Computed values

1. Au₉MnNb₂ (space group P4/mmm, tetragonal): PBEsol min. optical phonon freq. at Γ (imag. as negative) 24.07 1/cm
2. zinc metasilicate (space group Ibam, orthorhombic), [001] axis strained by +2%, remaining dimensions unchanged: r2SCAN average nearest-neighbour interatomic distance 1.695 angstrom, distance from silicon to the closest atom in its first coordination shell 1.625 angstrom, longest Si–X distance (X = first-shell neighbor) 1.643 angstrom